First-principles data

Q: What does LAK on r2SCAN geometries give for an O atom (bonded to 2 In and 1 Ga at 1.93 to 2.16 Å) in amorphous InGaZnO_x (In/Ga/Zn molar ratio 4/2/3) (sample 6, generated by quenching, no defect introduced) (remark: such values missed their lab check; a learned potential made the glass)?
A: The nuclear quadrupole coupling constant C_Q of ¹⁷O is 3.96 MHz.

Task: estimate the rev-vdW-DF2 result for NH2 adsorbed on the clean Rh(111) surface (molecularly adsorbed at 1.01 per nm²) (remark: the same calculation in r2SCAN+rVV10 missed its lab check).
Answer: energy of adsorption, negative when adsorption is favorable -3.08 eV

Q: What does rev-vdW-DF2 give for the reaction Ta((CH3)3CN)(CH3NCH2)(N(CH3)2)2* → Ta((CH3)3CN)(N(CH3)2)2* + CH3NCH2* on Si-terminated TaSi2(10-12) (remark: this method missed its lab check)?
A: The activation barrier relative to the adsorbed reactant is 0.78 eV.

Q: What does PBEsol on rescaled r2SCAN geometries give for a free-standing 1.34 nm thick (010) film of NiSi (space group Pnma) (8 atomic layers, 300 K, current along [100]) (remark: not checked against measurements)?
A: The ballistic conductance per unit width is 10.3 G₀/nm, the ballistic Landauer conductance per cross-sectional area G/A is 0.601 ×10¹⁵ S/m², the ballistic conductance per unit area relative to bulk is 0.919 and the CRTA conductivity divided by the bulk value at identical τ is 0.651.

Task: estimate the r2SCAN-D4/SMD//B3LYP-D4 with no outer waters result for the aqueous conversion of [Ge(C3H2O4)(OH)3(H2O)]⁻ (distorted octahedral, singlet, ligand bound by 2 carboxyl O) to [Ge(C3H2O4)(OH)3]⁻ (trigonal bipyramidal, singlet, ligand bound by 2 carboxyl O) (balanced by liquid water; ligand, in any protonation state: malonate) (remark: not checked against measurements).
Answer: ΔG° at 25 °C -13.2 kJ/mol

Q: What does LDA on r2SCAN+rVV10 geometries give for a free-standing (010) slab of polar orthorhombic (Pca21) HfO2 with 6 cation layers (polar along c, each face carrying 4 H2O per 26 Å² surface cell) (remark: the same calculation in r2SCAN+rVV10 missed its lab check)?
A: The E_surf (mean of both faces, relative to the crystal and free H2O at 0 K) is -1.86 J/m² and the mean H2O uptake energy per molecule, relative to the adsorbate-free film (negative if downhill) is -1.638 eV.

Task: estimate the DFT (r2SCAN) result for Cl_O in a-InGaZnO4 (at an O site originally bonded to In at 2.06 Å, Zn at 2.16 Å, In at 2.21 Å, In at 2.24 Å, Fermi level at the conduction band minimum, against ½Cl2 and ½O2) (remark: a learned potential made the glass; not checked against measurements; one site in one model; includes a lasting rearrangement of the glass).
Answer: formation energy in charge state +1 1.58 eV

Task: estimate the DFT (PBEsol) result for substitutional Ti on the Ta site at the 1/2⟨111⟩ edge dislocation in Ta (space group Im-3m) (b = 1/2⟨111⟩, ξ ∥ ⟨112⟩, (110) glide plane, defect repeated periodically every 8.0 Å along the line).
Answer: shortest interatomic distance to Ti at the core 2.52 angstrom, q_Löwdin(Ti) at the dislocation core 0.32 e, lowest-energy site to core center distance 1.1 angstrom and Voronoi excess volume of its most favourable core site before segregation -3.2 %